## MoTiSrBa2O8 (space group R3m, no. 160)
DFT-PBEsol results
formation energy: -2.80 eV/atom

## W2MoNbTe8 (space group Pm, no. 6)
PET-MAD-S 1.6 (machine-learned potential) results
remark: doubtful: it includes the strain energy of another functional's geometry
formation energy: -0.23 eV/atom